crystal  symmetry  functional  longest distance from Se to its first shell of neighbours [Å]
SnGeSeTe  Pmc2₁  r2SCAN+rVV10  2.783